Simulation summary

TiPbCa2Si2O10 (space group #2) by HSE06 => calculated band gap 3.91 eV
BeAl2SiO6 (space group Cmce), (130) surface by r²SCAN => ionization potential 6.08 eV
InZn3LiS5 (space group #1) by r²SCAN => density 3.83 g cm⁻³, formation energy with respect to competing phases 22 meV atom⁻¹, atomisation energy per atom 3.34 eV per atom
K2GeP2O8 (space group #147) by r2SCAN+rVV10 => ΔHf -2.36 eV per atom
SnGe4Si3 (space group #121) by r2SCAN+rVV10 => ΔHf 0.04 eV per atom
Ba2BiO2(AsO4) (space group Cmc21) by HSE06 => calculated smallest valence-to-conduction band separation at the same k-point 4.10 eV
hexagonal ZrO by r²SCAN => weighted surface energy of the Wulff shape 1.71 J m⁻², fraction of the Wulff shape covered by the predominant {hkl} family 58 %, equilibrium morphology flatness 1.13, particle elongation (Gibbs–Wulff construction) 1, sphericity of the equilibrium crystal shape 0.93, formation energy E_f of 5 nm NPs -2.737 eV per atom
Li7ScHf2N6 (space group P-31m) by r²SCAN => bulk modulus K 141 GPa